HSE06 ΔSCF on r2SCAN geometries run on amorphous InGaZnO4, O atom (neighbours Ga at 1.80 Å (which has 4 O), Ga at 1.90 Å (5 O), Zn at 1.93 Å (4 O); 3.62 Å from the defect) at an O vacancy holding one H (charge -1; as H on metal; the missing O was bonded to 2 In, 1 Ga and 1 Zn; nearest metals In at 2.1 Å, Ga at 2.1 Å, Zn at 2.2 Å, In at 2.3 Å and Zn at 3.3 Å) (remark: not checked against measurements; a learned potential made the glass; it may ionize in a larger cell; metals trap two of the electrons, and in HSE06 such forms are almost never as stable as charge +1; without the cell's charged background, about 0.2 eV higher per unit of positive charge) finished: ΔBE(O 1s) relative to the O mean in the defect-free film = -0.04 eV
DFT-PBEsol run on a single Cu adatom on α-cristobalite SiO2(101) with 2.4 OSiMe3 and 2.4 OH per nm², unreacted with the surface (remark: the same calculation in r2SCAN+rVV10 missed its lab check; an atom lies within the surface) finished: energy gain on adsorption of an isolated atom, E(slab) + E(free atom) − E(adatom/slab) = 0.57 eV